First-principles data

[r²SCAN] CsLiThO3 (Cmcm): main component Vzz of the EFG tensor at Cs = 8.77 ×10²¹ V/m², ηQ(Cs) = 0.36, magnitude of the Cs quadrupole coupling constant = 0.727 MHz, frequency of the uppermost Cs NQR line = 0.154 MHz, main component Vzz of the EFG tensor at Li = -0.182 ×10²¹ V/m², ηQ(Li) = 0.61
[r²SCAN] SrPuO4 (C2/m): elastic modulus c44 = 86.0 GPa, elastic modulus c55 = 83.8 GPa, elastic modulus c66 = 10.2 GPa, elastic modulus c15 = -6.8 GPa, elastic modulus c25 = 4.1 GPa, elastic modulus c35 = -9.1 GPa
[r²SCAN] Sc₅TiRu₆ (Cmmm): cell volume per atom = 15.9 A^3/atom
[r²SCAN] Ba₃ScTi₂O₉ (P-3m1): average atomic basin volume of barium from Bader analysis = 21.1 Å3, average atomic basin volume of scandium from Bader analysis = 8.2 Å3, average atomic basin volume of titanium from Bader analysis = 6.9 Å3, average atomic basin volume of oxygen from Bader analysis = 12.8 Å3
[r²SCAN] YPdPt (Cmcm): CIE L* = 75, redness (a*) = 2, CIELAB b* = -3, metric chroma C*ab = 4
[r2SCAN+rVV10 shifted to the HSE06 gap] Cs₃Pb₂I₂Br₅ (I4/mmm): long-wavelength limit of the optical refractive index n∞ = 2.02, high-frequency dielectric constant = 4.08, refractive index at a wavelength of 589 nm = 2.17, Δn (long-wavelength limit) = 0.025, birefringence (λ = 589 nm) = 0.009, direct absorption edge (α = 1 μm⁻¹) = 2.53 eV
[r2SCAN+U] Cs₂Fe₂P₃O₈F₇ (Aea2): b-axis hole effective mass = 3.7 m0
[r²SCAN] Np₂AsN₂ (P-3m1): bare intraband plasma frequency ħω_p = 1.75 eV, lowest plasmon energy = 17.25 eV, solar absorptance at zero transmittance = 58 %, visible light transmittance of a 10 nm film = 26 %, average imaginary part of the interband relative permittivity (800–2500 nm) = 13
[r²SCAN] Pt₂Ag₃Au₄ (C2/m): number of electrons in occupied 5d states per Pt atom = 9.2, Pt 5d-band center vs. EF (occupied states) = -2.38 eV, number of electrons in occupied 4d states per Ag atom = 9.8, Ag 4d-band center vs. EF (occupied states) = -4.45 eV, number of electrons in occupied 5d states per Au atom = 9.8, Au 5d-band center vs. EF (occupied states) = -4.21 eV
[r²SCAN] ErBiO₄ (C2/c): CBM effective mass = 0.35 m0
[r2SCAN+U] Ni₂As₂O₇ (P1): CBM effective mass = 0.40 m0
[r²SCAN] MnCu12Zn3 (P4/mmm): magnetization M = 0.00 μB/atom
[r2SCAN+U] KFeCr₂O₈ (C2/m): conduction-band density-of-states effective mass = 5.8 m0, NC (300 K) = 3.5e+20 cm^-3, ΔE to next CB (same spin) = 0.08 eV, effective hole mass = 3.9 m0, valence band DOS mass = 5.5 m0, VB effective density of states at room temperature = 3.2e+20 cm^-3
[r²SCAN] Ti₃MoRu (Cmcm): electronic DOS at the Fermi energy = 0.82 per eV per atom
[r²SCAN] CsRb₃Bi₂O₅ (Cm): conduction-band density-of-states effective mass = 3.5 m0, NC (300 K) = 1.7e+20 cm^-3, energy of the next conduction band above the lowest one = 0.43 eV, effective hole mass = 12 m0, valence band DOS mass = 11 m0, VB effective density of states at room temperature = 9.4e+20 cm^-3
[r²SCAN] NbNi₄Zn₅ (P4/mmm): average atomic basin volume of niobium from Bader analysis = 15.9 Å3, average atomic basin volume of nickel from Bader analysis = 12.2 Å3, average atomic basin volume of zinc from Bader analysis = 11.9 Å3
[r2SCAN+rVV10] ZrSnS₄ (Pmn2₁): main component Vzz of the EFG tensor at Zr = 4.64 ×10²¹ V/m², ηQ(Zr) = 0.26, magnitude of the Zr quadrupole coupling constant = 19.7 MHz, frequency of the uppermost Zr NQR line = 5.85 MHz, main component Vzz of the EFG tensor at Sn = 5.28 ×10²¹ V/m², ηQ(Sn) = 0.16
[r2SCAN+U shifted to the HSE06 gap] V₄O₇F₅ (P1): long-wavelength limit of the optical refractive index n∞ = 2.12, high-frequency dielectric constant = 4.47, refractive index at a wavelength of 589 nm = 2.23, Δn (long-wavelength limit) = 0.264, birefringence (λ = 589 nm) = 0.310, direct absorption edge (α = 1 μm⁻¹) = 2.37 eV
[r2SCAN shifted to the HSE06 gap] In₂S₃ (P2₁/m): 589 nm refractive index along an indicatrix axis inclined at 6° to a = 2.50, refractive index nb at 589 nm = 2.56, n (λ = 589 nm, E nearly ⊥ ab) = 2.67; vs experiment: In2S3 (γ, P-3m1): refractive index 3.06 (300 K, As-doped)
[r2SCAN+rVV10] Ba₂GeN (Pnma): magnetization M = 0.10 μB/atom
[r²SCAN] MgIrAuIn (P4mm): N(EF) with SOC = 0.28 per eV per atom
[r²SCAN] Zr₁₀GeSb₆ (P-31m): main component Vzz of the EFG tensor at Ge = -2.83 ×10²¹ V/m², ηQ(Ge) = 0.00, magnitude of the Ge quadrupole coupling constant = 13.4 MHz, frequency of the uppermost Ge NQR line = 2.24 MHz, main component Vzz of the EFG tensor at Sb = 8.35 ×10²¹ V/m², ηQ(Sb) = 0.80
[r²SCAN] NbFe₂Pt₉ (P4/mmm): elastic modulus c11 = 353 GPa, elastic modulus c12 = 202 GPa, elastic modulus c13 = 205 GPa, elastic modulus c33 = 347 GPa, elastic modulus c44 = 126 GPa, elastic modulus c66 = 124 GPa
[r²SCAN] LaAgIn₅ (P4/mmm): shear modulus = 23.5 GPa, modulus of elasticity in tension = 61.9 GPa, ν = 0.32, ρ = 7.53 g/cm^3, incompressibility K = 55.8 GPa, universal anisotropy index A^U = 0.24
[r²SCAN] VMo3Rh6 (P21/m): number of electrons in occupied 3d states per V atom = 3.8, V 3d-band center vs. EF (occupied states) = -1.92 eV, number of electrons in occupied 4d states per Mo atom = 5.1, Mo 4d-band center vs. EF (occupied states) = -2.79 eV, number of electrons in occupied 4d states per Rh atom = 8.2, Rh 4d-band center vs. EF (occupied states) = -3.20 eV
[r²SCAN] SrGaGe₂ (P-3m1): interband ε2 at 3 eV = 25, interband ε2 at 5 eV = 8.8
[HSE] Rb₃Na₃CdBr₈ (R-3m): calculated Eg = 4.55 eV
[r²SCAN] Ta₂Co₂GaSb (I-42d): elastic modulus c11 = 339 GPa, elastic modulus c12 = 114 GPa, elastic modulus c13 = 113 GPa, elastic modulus c33 = 336 GPa, elastic modulus c44 = 97.1 GPa, elastic modulus c66 = 98.7 GPa
[r²SCAN] YCu₃Ga₂ (P6₃/mmc): ρλ along the worst axis = 20.7 ×10⁻¹⁶ Ω m²
[r²SCAN] ZrRuAs (Pnma): reflectance at a wavelength of 450 nm = 46 %, reflectance at a wavelength of 550 nm = 50 %, reflectance at a wavelength of 633 nm = 54 %, reflectance at a wavelength of 650 nm = 55 %
[r2SCAN+U shifted to the HSE06 gap] K₂MoF₅ (C2/c): refractive index at 589 nm for light polarized along c = 1.48, refractive index nb at 589 nm = 1.50, RI (589 nm, ⊥ bc plane) = 1.50
[r²SCAN] VMoPd4 (Pmmm) (remark: metallic, and in good metals electrons carry most of the heat): bulk/shear modulus ratio = 2.26, longitudinal speed of sound = 5.53 km s⁻¹, shear sound velocity = 2.92 km s⁻¹, Debye velocity = 3.26 km s⁻¹, Debye temperature θD = 397 K, minimum phonon thermal conductivity = 1.1 W/(m·K)